Calculated properties

| Formula | Symmetry | Method | Remark | Formation energy [eV/atom] |
|---|---|---|---|---|
| TiInCu2LiSe4 | P-42m | vdW-DF-cx | doubtful: it includes the strain energy of another functional's geometry | -0.57 |